Computed values

| Compound | Case | Method | Remark | Result |
|---|---|---|---|---|
| amorphous HfF4 | reaction Hf* + 4 F* + HCOOH(g) → Hf vacancy + HfF3(HCOO)(g) + HF(g) at a top Hf atom (originally bonded to 6 F), 1.39 nm² cell | HSE06-D3(BJ)//r2SCAN+rVV10 | r2SCAN+rVV10 missed its lab check on which materials etch; one site of one small amorphous model | overall reaction energy per atom removed 2.92 eV |
| reaction Ru(C6H6)* + O* → Ru* + cyclo[CH(O)CHCHCHCHCH]* on Ru(10-15) | - | harmonic transition-state theory on RPBE//rev-vdW-DF2 | the saddle is only one stage's, and another may be higher; DFT didn't follow the whole path | log10 of the forward rate constant in s⁻¹ (200 °C, per site at unit coverages) -15.3; log10 of the forward rate constant in s⁻¹ (300 °C, per site at unit coverages) -10.5; log10 of the forward rate constant in s⁻¹ (400 °C, per site at unit coverages) -7.2; log10 of the backward rate constant in s⁻¹ (300 °C, per site at unit coverages) 6.0 |
| gaseous NiCl(OH) | name: chloro(hydroxo)nickel | r2SCAN-D4//ωB97X-D3(BJ) | not checked against measurements | vertical ionization energy 10.33 eV; adiabatic ionization energy 10.29 eV; vertical electron affinity 1.87 eV; adiabatic electron affinity 2.05 eV; anion vertical detachment energy 2.29 eV |
| isolated TiO2(001) slab of 6 cation layers cleaved from bulk anatase (I41/amd) | 2×2 cell, with 3 H2O taken up on each face per 57 Å² cell | one-shot HSE06 on r2SCAN+rVV10 orbitals and geometries | not checked against measurements; sensitive to the arrangement of H; one-shot gaps come out too wide in this compound; the k-mesh can miss a band edge | electron affinity (from the bulk band edge, mean of both faces) 3.77 eV |
| free pair of neutral calcium and palladium atoms | lowest electronic state found, relative to the separate atoms | scalar-relativistic PBE0 | not checked against measurements | interaction energy (0.6 Å apart) 928.7 eV; interaction energy (0.7 Å apart) 536.6 eV; interaction energy (0.8 Å apart) 310.4 eV; interaction energy (0.9 Å apart) 185.4 eV; interaction energy (1 Å apart) 114.2 eV; interaction energy (1.1 Å apart) 71.54 eV |
| rutile tin dioxide | Ag_Sn defect, in its lowest form at each charge | DD-r2SCAN | not checked against measurements | transition level above valence band (+1/0) 1.33 eV; pressure coefficient of the transition level's height above the valence band (+1/0) 16 meV/GPa; pressure coefficient of the transition level's depth below the conduction band (+1/0) 38 meV/GPa |
| polar orthorhombic (Pca21) HfO2 with Ce on 12.5% of the cation sites, with the dopants filling adjacent cation planes in turn, normal to the polar phase's a axis | stress-free, Hf28Ce4O64 cell, uniform polarization reversal with the polar and spacer layers swapping roles | r2SCAN+rVV10 | not checked against measurements; another path to the same state is lower | switching barrier 88.1 meV per formula unit |
| hydroxylated (-111) face of monoclinic-phase HfO2 bearing 2.3 terminal and 2.3 bridging OH groups per square nanometer | Cl atom (bonded to Hf of the surface) of reacted SOCl2 (split into ClOS (on Hf and O) and Cl (on Hf)), coverage 0.76 per nm² | r2SCAN ΔSCF on r2SCAN+rVV10 geometries | its lab check passed, but had no case like this; other products may be lower | core-level Cl 2p3/2 binding energy (from the vacuum level of the adsorbate-free surface, calibrated to one measured line) 203.20 eV |